Calculated properties

[PET-MAD-S 1.6 (machine-learned potential)] ZnCd2S2Se [Cm]: formation energy from the elements = -0.85 eV atom⁻¹
[PBEsol] Zn3CdSe4 [P-43m]: formation energy from the elements = -0.63 eV atom⁻¹
[PBEsol] GaInSeTe [C2] (remark: doubtful: it includes the strain energy of another functional's geometry): formation energy from the elements = -0.28 eV atom⁻¹
[LDA] 2H beta-gallium(II) selenide: formation energy from the elements = -0.55 eV atom⁻¹; vs experimental value: GaSe (phase not stated): formation enthalpy -38 kcal/mol (298 K)
[PBE] NbLi3S4 [P-43m]: formation energy from the elements = -1.17 eV atom⁻¹
[r2SCAN] 2H-niobium disulphide [P6_3/mmc] (remark: doubtful: it includes the strain energy of another functional's geometry): formation energy from the elements = -1.21 eV atom⁻¹; vs experimental value: NbS2 (phase not stated): formation enthalpy -356 kJ/mol (298.15 K)
[MACE-MPA-0 (machine-learned potential)] Pb3Zr2TiO9 [Pm]: formation energy from the elements = -2.54 eV atom⁻¹
[PBE] SnSiGe [Cm]: formation energy from the elements = 0.08 eV atom⁻¹
[r2SCAN] AlScBaB2O7 [R3] (remark: doubtful: it includes the strain energy of another functional's geometry): formation energy from the elements = -3.09 eV atom⁻¹
[PBE] Nb4W2TaMo3 [Amm2]: formation energy from the elements = -0.06 eV atom⁻¹
[MACE-MPA-0 (machine-learned potential)] Ca2MgNi3H9 [P-3m1]: formation energy from the elements = -0.43 eV atom⁻¹
[PBEsol+D3] beta-indium monoselenide, two-dimensional (2D) nanosheet, 1 layer thick: formation energy from the elements = -0.44 eV atom⁻¹
[PBEsol] fcc scandium dihydride: formation energy from the elements = -0.76 eV atom⁻¹; vs experimental value: formation enthalpy -208 kJ/mol, or -0.719 eV/atom
[r2SCAN+D3(BJ)] InSbSTe2 [R3m]: formation energy from the elements = -0.34 eV atom⁻¹
[SevenNet-0 (machine-learned potential)] Ti5Hf2N7 [C2/m]: formation energy from the elements = -1.80 eV atom⁻¹
[MACE-MPA-0+D3(BJ) (machine-learned potential)] PbZrHfSiO8 [I-4m2]: formation energy from the elements = -2.71 eV atom⁻¹